Simulation summary

DFT (r2SCAN) gives Sn2Bi (R-3m) an E_form of 0.04 eV atom⁻¹.

r2SCAN+U predicts that Ca10Cr4O17(PO4)2 (P1) has an E_form of -2.86 eV atom⁻¹.

DFT (r2SCAN) gives Ca2AuBi (P21/m) an E_form of -0.97 eV atom⁻¹.

DFT (r2SCAN) gives Cs2NaSbF6 (Fm-3m) an E_form of -2.80 eV atom⁻¹.